HSE predicts that CeSiO4 (space group I41/amd) has a theoretical smallest valence-to-conduction band separation at the same k-point of 3.23 eV, a theoretical electronic band gap Eg with SOC included of 3.09 eV and a theoretical minimum direct band gap with spin-orbit coupling of 3.15 eV.
HSE gives MoLaCa2O6 (space group No. 2) a theoretical smallest valence-to-conduction band separation at the same k-point of 1.76 eV.
HSE gives C13H9N3O6S4 (space group No. 2) a theoretical smallest valence-to-conduction band separation at the same k-point of 0.89 eV and a theoretical electronic band gap Eg with SOC included of 0.88 eV.
r2SCAN+U gives CoPbK2O4 (space group No. 82) a theoretical smallest valence-to-conduction band separation at the same k-point of 0.52 eV and a theoretical electronic band gap Eg with SOC included of 0.48 eV.